Calculated properties

At the DFT-r2SCAN level, BaMg2IrGe (P4/mmm) shows a volume magnetization μ0M of 0.045 T and a degree of spin polarisation at the Fermi energy of 2 %. According to DFT-r2SCAN, ScMn2Ni9 (P4/mmm) has a volume magnetization μ0M of 0.96 T and a degree of spin polarisation at the Fermi energy of -13 %. According to r2SCAN+rVV10, As2K3Pd2Rb (No. 6) has a volume magnetization μ0M of 0.054 T and a degree of spin polarisation at the Fermi energy of -41 %. At the r2SCAN+U+rVV10 level, BiCl6FrMn (No. 149) shows a volume magnetization μ0M of 0.18 T. At the r2SCAN+U level, K3NiPd2O6 (C2/m) shows a volume magnetization μ0M of 0.23 T. At the r2SCAN+U+rVV10 level, AgCl6W (No. 2) shows a volume magnetization μ0M of 0.062 T. According to DFT-r2SCAN, GaRu3Y2 (No. 194) has a volume magnetization μ0M of 0.24 T and a degree of spin polarisation at the Fermi energy of 6 %. According to r2SCAN+U, Fe3MnO12Sr4 (No. 229) has a volume magnetization μ0M of 0.77 T and a degree of spin polarisation at the Fermi energy of 35 %. At the DFT-r2SCAN level, GeLa6Si2 (No. 71) shows a volume magnetization μ0M of 0.056 T and a degree of spin polarisation at the Fermi energy of 24 %. At the DFT-r2SCAN level, AgO6RuSb (No. 15) shows a volume magnetization μ0M of 0.21 T and a degree of spin polarisation at the Fermi energy of 53 %. At the DFT-r2SCAN level, Eu2IrRhSn4 (No. 38) shows a volume magnetization μ0M of 0.87 T and a degree of spin polarisation at the Fermi energy of 33 %. At the r2SCAN+U level, MgMnO4 (No. 20) shows a volume magnetization μ0M of 0.16 T and a degree of spin polarisation at the Fermi energy of 100 %. At the DFT-r2SCAN level, CuO8Ta2Zn2 (No. 15) shows a volume magnetization μ0M of 0.080 T. At the DFT-r2SCAN level, Y8Pd2Zn (C2/m) shows a volume magnetization μ0M of 0.017 T and a degree of spin polarisation at the Fermi energy of -4 %. According to DFT-r2SCAN, Au3TiZn (No. 12) has a volume magnetization μ0M of 0.19 T and a degree of spin polarisation at the Fermi energy of 7 %. According to r2SCAN+rVV10, Rb3Pu2ZrSe6 (C2/m) has a volume magnetization μ0M of 0.35 T and a degree of spin polarisation at the Fermi energy of 100 %. At the DFT-r2SCAN level, AgCa6Rh2 (No. 71) shows a volume magnetization μ0M of 0.024 T and a degree of spin polarisation at the Fermi energy of 8 %. According to DFT-r2SCAN, HfBe (Cmcm) has a volume magnetization μ0M of 0.11 T and a degree of spin polarisation at the Fermi energy of -28 %. According to DFT-r2SCAN, CaRuY3 (No. 11) has a volume magnetization μ0M of 0.025 T and a degree of spin polarisation at the Fermi energy of 10 %. At the DFT-r2SCAN level, Zr4MnRu3 (P4/mmm) shows a volume magnetization μ0M of 0.17 T and a degree of spin polarisation at the Fermi energy of 1 %. At the r2SCAN+U+rVV10 level, BaBr6K2Mn (No. 14) shows a volume magnetization μ0M of 0.17 T. At the DFT-r2SCAN level, Sc11Pd4In9 (Cmmm) shows a volume magnetization μ0M of 0.016 T and a degree of spin polarisation at the Fermi energy of -2 %. At the DFT-r2SCAN level, Rh5CuZn4 (P4/mmm) shows a volume magnetization μ0M of 0.091 T and a degree of spin polarisation at the Fermi energy of -37 %. According to r2SCAN+rVV10, Cs2Pd2RhS4 (No. 69) has a volume magnetization μ0M of 0.050 T.